Computed values

| Compound | Space group | System | Functional | Remark | Result |
|---|---|---|---|---|---|
| Fe4O3F5 | Cmcm, no. 63 | temperature: 300 K | r2SCAN+U | - | frequency ω at which the normalized cumulative κL reaches 50% 88 1/cm; frequency ω at which the normalized cumulative κL reaches 90% 214 1/cm |
| HfTi2Ni4Sb4 | I-42m, no. 121 | - | r²SCAN | - | one-dimensional rms displacement of Hf atoms at 298 K 0.061 angstrom; one-dimensional rms displacement of Ti atoms at 298 K 0.068 angstrom; one-dimensional rms displacement of Ni atoms at 298 K 0.070 angstrom; one-dimensional rms displacement of Sb atoms at 298 K 0.068 angstrom |
| V6SnSb | Pm-3, no. 200 | - | r²SCAN | - | ΔSC 2.1 meV; spread in the pairing gap Δ 55 %; London penetration depth λL 94 nm; SC coherence length (ξ) 12 nm; electronic heat capacity coefficient renormalised by electron-phonon coupling 35 mJ/(K² mol of formula units); total DOS at the Fermi level (both spins) 0.92 per eV per atom |
| Sr3Ti2O5F4 | I4/mmm | - | r²SCAN | - | formation energy per atom -3.7 eV/atom |
| monoclinic Cu2SiS3 | Cc, no. 9 | - | r²SCAN | - | one-dimensional rms displacement of Cu atoms at 298 K 0.119 angstrom; one-dimensional rms displacement of Si atoms at 298 K 0.082 angstrom; one-dimensional rms displacement of S atoms at 298 K 0.088 angstrom |
| thortveitite-type calcium pyroarsenate | C2/m, no. 12 | p-type carriers | HSE06 + spin-orbit coupling | - | 900 K Seebeck coefficient when doped to 1e+18 carriers per cubic centimeter 841 μV/K; 900 K Seebeck coefficient when doped to 1e+19 carriers per cubic centimeter 642 μV/K; 900 K Seebeck coefficient when doped to 1e+20 carriers per cubic centimeter 444 μV/K; 900 K Seebeck coefficient when doped to 1e+21 carriers per cubic centimeter 247 μV/K |
| Ag2MgGeTe4 | I-42m, no. 121 | temperature: 300 K | r2SCAN+rVV10 | - | cubic anharmonic force as a percentage of the harmonic force at classical thermal displacements 23; percentage contribution of four-phonon processes to the scattering of heat-carrying phonons 29; percentage of κ_lat carried by phonon coherences 12 |
| BaAg2SnSe2S2 | C2, no. 5 | p-type carriers | r2SCAN + spin-orbit coupling | The undoped crystal's own electrons and holes change the coefficient by 10 μV/K or more up to 10¹⁸ per cm³ at 900 K, and the second set's often at heavier doping and lower temperature too. Those values hang on the gap, and on giving electrons and holes the same relaxation time. r2SCAN usually makes a gap too narrow. HSE06 gives these bands a gap of 1.10 eV | 900 K Seebeck coefficient when doped to 1e+18 carriers per cubic centimeter 221 μV/K; 900 K Seebeck coefficient when doped to 1e+19 carriers per cubic centimeter 333 μV/K; 900 K Seebeck coefficient when doped to 1e+20 carriers per cubic centimeter 160 μV/K |
| Ce2SeF4 | R-3m, no. 166 | - | r2SCAN+U | - | calculated band-gap energy 1.9 eV |
| PdSe2 | C2/c | at 600 K | r²SCAN | - | frequency ω at which the normalized cumulative κL reaches 50% 52 1/cm; frequency ω at which the normalized cumulative κL reaches 90% 108 1/cm |
| YAgTe2 | P-421m | - | r2SCAN+rVV10 | - | vibrational free energy F_vib at T = 50 K 17 meV atom⁻¹; vibrational free energy F_vib at T = 100 K 9 meV atom⁻¹; vibrational free energy F_vib at T = 200 K -22 meV atom⁻¹; vibrational free energy F_vib at T = 298 K -65 meV atom⁻¹; vibrational free energy F_vib at T = 600 K -240 meV atom⁻¹; vibrational free energy F_vib at T = 1000 K -533 meV atom⁻¹ |
| AgSb5O13 | Cmcm, no. 63 | temperature: 300 K | r²SCAN | - | median MFP of heat-carrying phonons 8.4 nm; median group velocity vg of the heat carriers 2.3 km/s; thermal-conductivity-weighted median phonon lifetime 3.4 ps |